Simulation summary

| Compound | Space group | System | Method | Valence band maximum below the vacuum level [eV] |
|---|---|---|---|---|
| AgRuO3(10-14) surface | R-3, #148 | terminated by Ag over RuO, from the bulk band edges | r2SCAN | 5.90 |